Formula  Space group  expt.  Theory  Result
Fe₅Al₂  R3̄m  -  DFT-r2SCAN  mean Bader effective charge QB of Fe -0.54 e; mean Bader effective charge QB of Al 1.34 e
InGa₂AlS₆  C2/c  -  DFT-r2SCAN  Bader volume averaged over In sites 14.9 Å³; Bader volume averaged over Ga sites 12.5 Å³; Bader volume averaged over Al sites 5.0 Å³; Bader volume averaged over S sites 26.5 Å³
YScZr₂  Amm2  -  DFT-r2SCAN  elastic constant C44 26.3 GPa; elastic constant C55 36.6 GPa; elastic constant C66 39.1 GPa
Ba₂NiSi₃  P6̄2m  -  DFT-r2SCAN  G 31.9 GPa; elastic modulus 79.7 GPa; Poisson's ratio σ 0.25; density ρ 4.73 g/cm^3; B 52.5 GPa; elastic anisotropy index Aᵁ 0.42
Ca₃Ti₂O₇  Imm2  Ca3Ti2O7 (Cmc21): density = 3.75 g/cm³ (annealed at 1200 C)  DFT-r2SCAN  distance to the convex hull 45 meV/atom; cohesive energy per atom 6.32 eV per atom; density ρ 3.76 g/cm^3
C12H18N4Se2  C2/c  -  r2SCAN+rVV10  selenium 4p occupation number per atom 4.5; Se 4p-band center vs. VBM (occupied states) -1.51 eV
HfZrBiAs  P3̄m1  -  DFT-r2SCAN  mean Bader effective charge QB of Hf 1.56 e; mean Bader effective charge QB of Zr 1.52 e; mean Bader effective charge QB of Bi -1.23 e; mean Bader effective charge QB of As -1.85 e
Mn₂VSn  Fm3̄m  -  DFT-r2SCAN  mean Bader effective charge QB of Mn 0.11 e; mean Bader effective charge QB of V 0.55 e; mean Bader effective charge QB of Sn -0.76 e
CsYZn2Cl8  R-3  -  DFT-HSE06  calculated Eg^dir 5.33 eV; calculated band gap with SOC 5.23 eV
HfPdZn₄  P6/mmm  -  DFT-r2SCAN  minimum Zn–Zn interatomic distance 2.47 Å; shortest Pd–Zn distance 2.82 Å; shortest Hf–Pd distance 2.87 Å
V₄C₂AsP  P6̄m2  -  DFT-r2SCAN  G 145 GPa; elastic modulus 358 GPa; Poisson's ratio σ 0.24; density ρ 6.08 g/cm^3; B 226 GPa; elastic anisotropy index Aᵁ 0.31
Ca2Pd4ZnGe3  P-4m2  -  DFT-r2SCAN  mean Bader effective charge QB of Ca 1.45 e; mean Bader effective charge QB of Pd -0.76 e; mean Bader effective charge QB of Zn 0.26 e; mean Bader effective charge QB of Ge -0.04 e